When the reaction P=O + H2O → P(OH)-OH of one molecule with one P=O bond in BPSG dielectric containing three boron and two phosphorus atoms per 14 silicon atoms (represented by Si28B6P4O75) (at one 1.46 Å bond picked for a low product, with the attacked P bonded to 4 O, and the double bond's O to 1 P, in the product) is calculated with r2SCAN+rVV10 (remark: the glass is a bond-switching model; other bonds change too), the distance from the attacked P to the double bond's O is 3.19 Å, the interatomic distance from the attacked P center to the O of the reacting molecule is 1.53 Å, the d(O_molecule–H_transferred) is 2.95 Å and the distance from the double bond's O to the transferred H is 0.97 Å.
We ran r2SCAN+rVV10 on the reaction P=O + HF → P(F)-OH of one molecule with one P=O bond in P-doped silica glass (PSG, atomic P/Si = 1/8, Si32P4O74 supercell) (at one 1.45 Å bond picked for a low product, with the attacked P bonded to 4 O, and the double bond's O to 1 P, in the product) (remark: the glass is a bond-switching model) and found that its distance from the attacked P to the double bond's O is 1.59 Å, its interatomic distance from the attacked P center to the F of the reacting molecule is 1.66 Å, its d(F_molecule–H_transferred) is 2.09 Å and its distance from the double bond's O to the transferred H is 0.97 Å.